* tetragonal In3 Ni1 Sc4 (#123), Pb incorporated on the In sublattice (site 1 of 2), 1/12 substitution: BLYP density of states within about 0.4 eV of the Fermi level 0.799 states/eV per atom, largest spin moment on one atom 0.001 μB